Computed values

crystal	case	theory	remark	adsorption energy (negative if bound) [eV]
HCl adsorption on Si(100)-2×1 with a single F on each atom of every dimer	coverage 0.85 × 10¹⁴ cm⁻², molecular state	RPBE-D3//r2SCAN+rVV10	not checked against measurements	-0.10
SiH4 adsorbed on O-precovered Mo(110) with 10.7 O atoms per nm²	slab area 1.12 × 10⁻¹⁴ cm² per cell	optB88-vdW//rev-vdW-DF2	the same calculation in rev-vdW-DF2 missed its lab check on clean surfaces; an adsorbed state may be short-lived; it may split as it lands; the layer has a lower arrangement that the search missed	-0.68